MACE-MPA-0 (machine-learned potential) gives FePtPdNi [Pmmm] an incompressibility of 193 GPa.
DFT-r2SCAN predicts that TaWS4 [P-6m2] has a theoretical band gap of 0.00 eV.